Calculated properties

Q: What does rev-vdW-DF2 give for Sb2 Sn3 (R-3m)?
A: The magnetic moment per atom is 0.00 μB per atom.

Q: What does r2SCAN+rVV10 give for Ag1 Bi1 Br6 Li2 (C2)?
A: The computed energy band gap is 3.05 eV.

Q: What does HSE give for Ga1 Nb1 O4 (C2/m)?
A: The computed energy band gap is 5.13 eV.

Task: estimate the r²SCAN result for Na1 O1 Tl1 (Pnma).
Answer: cell volume per atom 18.8 Å³/atom